DFT results

According to r²SCAN+rVV10, the tetragonal SrTiO3(001) surface with SrO termination, bare to begin with, plus 5.0 adsorbed HCl per nm² (1.21 nm² cell) (remark: a rebuilt layer, which a real surface needn't reach) has a mean QTAIM (Bader) atomic charge of added H bonded to 1 O of 0.58 e and a mean H-O bond length for added H bonded to 1 O of 0.975 Å.